DFT results

When LaNi₄Zn₂ [I4/mmm] is calculated with MACE-MPA-0 (machine-learned potential), the C44 is 39.45 GPa, the Poisson's ratio (Voigt–Reuss–Hill average) is 0.332, the aggregate compressional wave velocity VP is 4.398 km/s, the vt (polycrystal) is 2.204 km/s and the θD from the mean sound velocity is 300.8 K.

We ran PET-MAD-S 1.6 (machine-learned potential) on Ta₇V₆ [R3̄m] and found that its C44 is 76.25 GPa, its Poisson's ratio (Voigt–Reuss–Hill average) is 0.307, its aggregate compressional wave velocity VP is 4.553 km/s, its vt (polycrystal) is 2.403 km/s and its θD from the mean sound velocity is 317.1 K.

When VW₈ [I4/mmm] is calculated with PET-OMat-S (machine-learned potential), the C44 is 119.5 GPa, the Poisson's ratio (Voigt–Reuss–Hill average) is 0.303, the aggregate compressional wave velocity VP is 5.060 km/s, the vt (polycrystal) is 2.688 km/s and the θD from the mean sound velocity is 355.9 K.

We ran EAM (force field) on TaW₄Mo [P3̄m1] and found that its C44 is 129.5 GPa, its Poisson's ratio (Voigt–Reuss–Hill average) is 0.294, its aggregate compressional wave velocity VP is 5.118 km/s, its vt (polycrystal) is 2.767 km/s and its θD from the mean sound velocity is 363.6 K.

When LaCo2SiP [I4mm] is calculated with MACE-MPA-0 (machine-learned potential), the C44 is 84.81 GPa, the Poisson's ratio (Voigt–Reuss–Hill average) is 0.264, the aggregate compressional wave velocity VP is 5.491 km/s, the vt (polycrystal) is 3.109 km/s and the θD from the mean sound velocity is 411.2 K.

We ran MACE-MPA-0 (machine-learned potential) on Y₃CuGa₂Al₃ [P6̄2m] and found that its C44 is 67.58 GPa, its Poisson's ratio (Voigt–Reuss–Hill average) is 0.240, its aggregate compressional wave velocity VP is 5.274 km/s, its vt (polycrystal) is 3.083 km/s and its θD from the mean sound velocity is 374.7 K.

We ran MACE-MPA-0 (machine-learned potential) on Th₂NBiO [I4̄m2] and found that its C44 is 31.43 GPa, its Poisson's ratio (Voigt–Reuss–Hill average) is 0.288, its aggregate compressional wave velocity VP is 3.740 km/s, its vt (polycrystal) is 2.040 km/s and its θD from the mean sound velocity is 243.5 K.

We ran MACE-MPA-0 (machine-learned potential) on La4HfTi2O12 [R-3] and found that its C44 is 46.32 GPa, its highest Γ-point phonon frequency of the simulation cell is 725.5 cm⁻¹, its energy of mixing ΔE_mix (reference states: La₄Ti₃O₁₂ and La₄Hf₃O₁₂, both in space group R3̄) is 12.68 meV per atom, its Poisson's ratio (Voigt–Reuss–Hill average) is 0.331, its aggregate compressional wave velocity VP is 5.828 km/s and its vt (polycrystal) is 2.929 km/s.